DFT results

According to r2SCAN+rVV10, the reaction Si(OH)(OtBu)3 → Si(OH)(OtBu)2* + OtBu* (Si(OH)(OtBu)3 = tris(tert-butoxy)(hydroxy)silane) at a full inhibitor layer of aniline (bound by aniline → C6H6N* + ½ H2; 2.6 per nm²), less one molecule per cell, on bare molybdenum(110) (A = 1.54 nm² per cell) has a reacting Si-O distance at the transition state of 2.44 Å, a reacting Si-Mo distance at the transition state of 2.69 Å and a reacting O-Mo distance at the transition state of 2.12 Å.
At the r2SCAN+rVV10 level, the reaction O-[C3H9Si]* + MoO2Cl2 → O-MoOCl2(O[C3H9Si])* at a full inhibitor layer of (dimethylamino)trimethylsilane (bound by SiMe3(NMe2) + H* → SiC3H9* + C2H7N; 3.3 per nm²), less one molecule per cell, on OH/H-terminated Si₀.₅Ge₀.₅(100) (Si-OH and Ge-H on every dimer, alternating from side to side along the row) (A = 1.22 nm² per cell) (remark: one random arrangement of the alloy) shows a reacting Si-O distance at the transition state (shorter of two) of 1.95 Å, a reacting Si-O distance at the transition state (longer of two) of 2.01 Å and a reacting Mo-O distance at the transition state of 2.08 Å.